Simulation summary

According to PBEsol on r²SCAN+rVV10 geometries, rutile-type TiO2 ((001) epi film, biaxial strain +2%, SG I-4, ideal rutile axes a ≤ b) (remark: this method missed its lab check; its symmetry isn't settled) has an optical permittivity along a of 6.87, an optical permittivity along b of 6.87 and an optical permittivity along c of 8.67.
At the PBEsol level, rock-salt MgO with 8 Be for Mg in 16 formula units (lowest arrangement found, stress-free, space group P1, pseudocubic axes a ≤ b ≤ c) (remark: the same calculation in PBEsol on the r2SCAN+rVV10 structure missed its lab check; the rock-salt cell is probably only metastable; the rock-salt cell is far from its ideal form) shows an optical permittivity along a of 3.06, an optical permittivity along b of 3.04 and an optical permittivity along c of 3.06.
According to LDA, a rutile TiO2 supercell (8 formula units) containing 1 oxygen vacancy and 2 Al substituting for Ti (epitaxial (100) film at a biaxial strain of +1%, most stable of the arrangements tested, P1 structure, in the ideal rutile frame) (remark: the same calculation in PBEsol on the r2SCAN+rVV10 structure missed its lab check) has an optical permittivity along a of 5.57, an optical permittivity along b of 5.69 and an optical permittivity along c of 6.55.
According to PBEsol, SrHfO3 perovskite (pseudomorphic (111) layer, equibiaxial strain -2%, crystal symmetry P21/c, pseudocubic axis convention a ≤ b ≤ c) (remark: the same calculation in PBEsol on the r2SCAN+rVV10 structure missed its lab check) has an optical permittivity along a of 4.43, an optical permittivity along b of 4.46 and an optical permittivity along c of 4.46.
According to PBEsol, Sr-site-substituted SrTiO3 in the perovskite structure (3 Ba per 4 f.u.) (lowest arrangement found, (111) film at -2% biaxial strain, space group Pm, pseudocubic axes a ≤ b ≤ c) (remark: the same calculation in PBEsol on the r2SCAN+rVV10 structure missed its lab check; for one orientation of the dopants) has an optical permittivity along a of 6.29, an optical permittivity along b of 6.26 and an optical permittivity along c of 6.26.
At the PBEsol on r²SCAN+rVV10 geometries level, a rutile-type TiO2–SnO2 superlattice with (001) interfaces (7 and 1 cation planes in turn, stress-free, space group Pmna, the ideal rutile cell's axes a ≤ b) (remark: this method missed its lab check) shows an optical permittivity along a of 6.80, an optical permittivity along b of 6.80 and an optical permittivity along c of 8.00.
According to PBEsol on r²SCAN+rVV10 geometries, a rutile-type TiO2–SiO2 superlattice with (001) interfaces (1 and 1 cation planes in turn, stress-free, space group Cmmm, the ideal rutile cell's axes a ≤ b) (remark: this method missed its lab check) has an optical permittivity along a of 5.29, an optical permittivity along b of 5.29 and an optical permittivity along c of 6.55.
According to LDA, rutile TiO2 codoped with 2 In_Ti and 1 W_Ti per 8 f.u. (minimum-energy arrangement among those tried, cell and ions relaxed to zero stress, Imm2, a ≤ b along the undistorted rutile axes) (remark: the same calculation in PBEsol on the r2SCAN+rVV10 structure missed its lab check) has an optical permittivity along a of 5.95, an optical permittivity along b of 5.95 and an optical permittivity along c of 6.71.
According to LDA, rutile TiO2 codoped with 1 In_Ti and 1 P_Ti per 8 f.u. (most stable ordering identified (Cm), optimized at zero stress, undistorted rutile axes labeled so that a ≤ b) (remark: the same calculation in PBEsol on the r2SCAN+rVV10 structure missed its lab check) has an optical permittivity along a of 6.08, an optical permittivity along b of 6.08 and an optical permittivity along c of 7.35.
According to LDA, a rutile TiO2 supercell (16 formula units) containing 1 oxygen vacancy and 2 Al substituting for Ti (lowest-energy config. found, fully strained (101) epi film on MoO2, SG P1, ideal rutile a, b, c axes) (remark: the same calculation in PBEsol on the r2SCAN+rVV10 structure missed its lab check; the rutile cell can't hold a distortion that may lower it; for one orientation of the dopants) has an optical permittivity along a of 5.66, an optical permittivity along b of 5.90 and an optical permittivity along c of 7.40.
At the PBEsol level, rock-salt MgO with 1 Be for Mg in 16 formula units (stress-free, space group R3m, pseudocubic axes a ≤ b ≤ c) (remark: the same calculation in PBEsol on the r2SCAN+rVV10 structure missed its lab check) shows an optical permittivity along a of 3.20, an optical permittivity along b of 3.20 and an optical permittivity along c of 3.20.
At the PBEsol on r²SCAN+rVV10 geometries level, an anatase cell of 12 TiO2 units with 2 Mg and 4 Ta occupying Ti positions (stress-free P-1 cell, most stable atomic arrangement found, axes from the ideal anatase unit cell (a ≤ b)) (remark: this method missed its lab check) shows an optical permittivity along a of 5.63, an optical permittivity along b of 5.60 and an optical permittivity along c of 5.18.
According to r²SCAN+rVV10, rutile TiO2 with 1 Hf for Ti in 8 formula units ((101) film clamped to the lattice of SnO2, space group P1, the ideal rutile cell's axes) (remark: not checked against measurements; for one orientation of the dopants; from finite fields, so perhaps 2-3% low) has an optical permittivity along a of 5.50, an optical permittivity along b of 5.46 and an optical permittivity along c of 6.89.
According to PBEsol on r²SCAN+rVV10 geometries, TiO2 (rutile phase, 8-f.u. supercell, 1 Ti replaced with Sn) (coherent (110) epilayer on RuO2, C2/m symmetry, axes referred to the ideal rutile cell, a ≤ b) (remark: this method missed its lab check) has an optical permittivity along a of 7.02, an optical permittivity along b of 7.02 and an optical permittivity along c of 8.05.
According to PBEsol on r²SCAN+rVV10 geometries, a (001) TiO2/GeO2 SL (anatase) (2 cation planes alternating with 2, at zero stress, P21/m space group, undistorted anatase axes ordered a ≤ b) (remark: this method missed its lab check) has an optical permittivity along a of 5.34, an optical permittivity along b of 5.40 and an optical permittivity along c of 5.14.
At the PBEsol level, a rutile-type TiO2–HfO2 superlattice with (100) interfaces (period of 5 + 1 cation planes, relaxed to zero stress, P2, referred to the parent rutile axes) (remark: the same calculation in PBEsol on the r2SCAN+rVV10 structure missed its lab check; the rutile cell can't hold a distortion that may lower it) shows an optical permittivity along a of 6.69, an optical permittivity along b of 6.76 and an optical permittivity along c of 7.63.